Compound, System, Method, Remark, "log₁₀ of the net reaction rate per surface site (s⁻¹) at 150 °C, side reactions ignored", "log₁₀ of the net reaction rate per surface site (s⁻¹) at 250 °C, side reactions ignored", "log₁₀ of the net reaction rate per surface site (s⁻¹) at 350 °C, side reactions ignored"
"methylated a-SiO2 representing SiOCH, with surface densities of 2.8 nm⁻² for Si-CH3 and 1.4 nm⁻² for OH", "reaction C-H* + RuO4 → C-(RuO4·H)* at a full inhibitor layer of 1,3-dimethylimidazol-2-ylidene (bound by IMe + H* → C5H9N2*; 0.7 per nm²), 1.45 nm² cell, gas at 10 Pa", transition-state theory on rev-vdW-DF2//r2SCAN+rVV10, "not checked against measurements; an unconfirmed saddle; one patch of a glass that a learned potential made; the product can fall back, so it assumes a further step that takes 1 s; the slab may have a lower form; with estimated vibrations", -8.7, -7.5, -8.2